{"formula": "H-covered GaAs(110) at a coverage of 5.9 H atoms/nm², starting from the clean surface", "case": "surface area of 1.35 nm² per cell", "xc": "r²SCAN+rVV10", "remark": "from a provisional projection", "mean ICOHP for H-Ga pairs where the added H binds to 1 Ga [eV]": -5.88, "mean H-Ga bond order (ICOBI) for added H bonded to 1 Ga": 0.91}